Simulation summary

HSE gives HfFeGa2 [Cmcm, orthorhombic] a computed electronic band gap of 0.00 eV.
MS2 gives NiSiP2 [P-4m2] (remark: doubtful: it includes the strain energy of another functional's geometry) a ΔHf of -0.20 eV/atom.
r²SCAN predicts that MnAu2Al [Pmmm, orthorhombic] has a V/N of 16.2 Å³ per atom.
AM05 gives BaPdSn2 [C2/c, monoclinic] a near-Fermi-level density of states (DOS, window half-width ≈ 0.2 eV) of 0.586 states/eV per atom.
r²SCAN+rVV10 gives LaScPtPdZn4 [Amm2, orthorhombic] a computed electronic band gap of 0.00 eV.
GGA-PBEsol predicts that Cu3SbTe4 [Pmm2, orthorhombic] (Aem2 order) has a near-Fermi-level density of states (DOS, window half-width ≈ 0.4 eV) of 0.475 states/eV per atom and a total energy with respect to the I-42m-ordered phase of 38.52 meV atom⁻¹.
vdW-DF3-opt1 predicts that Ta5Mn3 [P4/mmm, tetragonal] has a near-Fermi-level density of states (DOS, window half-width ≈ 0.2 eV) of 0.383 states/eV per atom.
rMS-RPBEl gives VNi2Al [Fm-3m] a V/N of 12.0 Å³ per atom.
r²SCAN gives BaRh2O6 [P-31m, trigonal] a mass density of 5.509 g cm⁻³, an average nearest-neighbor distance ⟨dNN⟩ of 2.022 Å, a length of lattice vector a of 5.240 Å, a unit-cell parameter c of 5.567 Å and a mean distance d_avg of the 6 nearest atoms from the Ba site of 2.681 Å.
rev-vdW-DF2 predicts that ScGe2InTe5 [P3m1, trigonal] has a ΔHf of -0.43 eV/atom.
r²SCAN predicts that an atomically thin sheet of ZrS2 has an average in-plane Young's modulus of the sheet of 79.04 N/m.
As measured, unstrained HfSiO4 (phase not stated) has an electronic permittivity of 3.8. r²SCAN predicts that HfSiO4 [F-43m, cubic] (+2.4% uniaxial strain along [110], other dimensions held) has a wavenumber of the lowest-lying optical phonon at the Brillouin zone centre (negative if imaginary) of 94.40 cm^-1, a mean clamped-ion dielectric constant of 2.159 and a n_avg (long-wavelength limit, mean over directions) of 1.469.